Formula; Space group; System; lab value; Functional; ΔH_f [eV atom⁻¹]
pentatungsten trisilicide; P4/nmm, No. 129; -; W5Si3 (I4/mcm): formation enthalpy -188 kJ/mol (298 K); DFT (LDA); -0.2
Pb2CdS3; C2/m, No. 12; -; -; r²SCAN+rVV10; -0.7
Ti3Ga2N2; P-3m1, No. 164; -; -; DFT (r2SCAN); -1.2
Mg3Pt2Zn; Fd-3m; no spin; -; DFT (r2SCAN); -0.7
RaAc7Sb5Te2Se; P4/mmm, No. 123; -; -; r²SCAN+rVV10; -1.7
rock-salt CaTe; Fm-3m; -; formation enthalpy -263.6 kJ/mol (B1, 298.15 K); r²SCAN+rVV10; -1.9
Mn4SiSe8; F-43m; -; -; DFT (r2SCAN); -0.6
LaBiSe4; P4/nmm, No. 129; -; -; r²SCAN+D4; -1.1
post-titanite CaGe2O5; -; -; -; DFT (r2SCAN); -2.3
Tl5Cu4Sc10S20; P-1, No. 2; -; -; r²SCAN+rVV10; -1.6
LiGdMg2Mo6O16; P3m1, No. 156; -; -; r²SCANh; -2.4
Li4Pb; I4/m, No. 87; -; Li4Pb (γ): formation enthalpy -176 kJ/mol; r²SCAN+rVV10; -0.3
NiPt2B; Pnma, No. 62; -; -; DFT (r2SCAN); -0.2
TlIn2GaO5; P63/mmc; -; -; DFT (r2SCAN); -1.7
LuHf2Pt3Sn2Bi; C2221; -; -; DFT (r2SCAN); -1.1
Ta2NiS6; P-31m, No. 162; -; -; r²SCAN+rVV10; -0.9
Li3MgScZrN4; Cm, No. 8; -; -; DFT (r2SCAN); -1.3
Si4BiAsH4; R3m, No. 160; -; -; HSE06+D3; 0.1
Pt10Ag7GaB2; Cm, No. 8; -; -; DFT (r2SCAN); -0.1
Gd2LuYSi2O10; P-1; -; -; DFT (r2SCAN); -3.6
Mg15Zn4O19; P63; -; -; hybrid DFT (HSE06); -2.5
ditantalum carbide; P6_3/mmc, No. 194; -; Ta2C (P-3m1): formation enthalpy -0.72 eV/atom (298.15 K); DFT (r2SCAN); -0.3
SrIrSn2; Cmcm; -; -; rev-vdW-DF2; -0.6
CuCdGeO4; P21/c; -; -; hybrid DFT (HSE06); -1.3
cobalt(II) metasilicate; R-3, No. 148; -; -; r²SCAN+U; -2.3
antiperovskite Mg3AsN; -; -; -; r²SCAN+rVV10; -0.9
Ta2IrAl3; Cmcm, No. 63; -; -; DFT (r2SCAN); -0.6
Mn17O4(AsO6)2(AsO4)4; P-1; -; -; r²SCAN+U; -1.9
Bi4Sc3InO16; P2, No. 3; -; -; DFT (r2SCAN); -1.9
CuGaSi2O6; C2/c, No. 15; -; -; DFT (r2SCAN); -2.3
Ag16Mg7PdSi8Se32; P-42m, No. 111; -; -; HSEsol; -0.6
Sr2Cu2ZrSe5; C2/m, No. 12; -; -; hybrid DFT (HSE06); -1.5